graphite (C) (space group P63/mmc)
functional: BEEF-vdW
remark: doubtful: it relaxed to a cell whose proportions differ from the given one's by over 8%; without LO-TO splitting
highest Γ-point phonon frequency: 1568 cm⁻¹
experiment: highest zone-centre phonon 1588 cm⁻¹ (graphite, E2u intralayer mode, IR active, infrared reflectance)

Ti2TaSb (space group P4/mmm), fixed Ti2TaBi cell
functional: r²SCAN
near-Fermi-level density of states (DOS, window half-width ≈ 0.2 eV): 0.747 states/eV per atom
average Fermi velocity: 3.326 10⁵ m/s

BePbGe2P4 (space group I-4)
functional: GGA-PBEsol
cell volume per atom: 21 Å3/atom

MoGaOI4 (space group C2)
functional: rVV10
mean first-shell distance ⟨R⟩ for the I site: 2.792 Å

RhNi2Ag3 (space group P4/mmm), fixed RhNi2Zn3 cell
functional: HSE
remark: doubtful
lowest optical phonon frequency at Γ (imaginary shown as negative): -112.9 cm⁻¹

Al2Te5 (space group Cmc21)
functional: rVV10
cell volume per atom: 34 Å3/atom

ZrNi6Si4 (space group P-6m2)
functional: r²SCAN
unit-cell edge length a: 6.521 Å
unit-cell edge length c: 3.592 Å
ρ: 6.975 g/cc
mean NN distance: 2.303 Å

TaC (space group P-62m), fixed TaN cell
functional: r²SCAN
lowest optical phonon frequency at Γ (imaginary shown as negative): 93.37 cm⁻¹